Mn₃CdSe₂Te₂ in R3m, at p = 1.5 GPa by PBEsol (remark: not the ground state) → density of states within about 0.2 eV of the Fermi level 0.418 states/eV per atom, spin polarisation near the Fermi level -48.50 %, largest spin moment on one atom 4.302 μB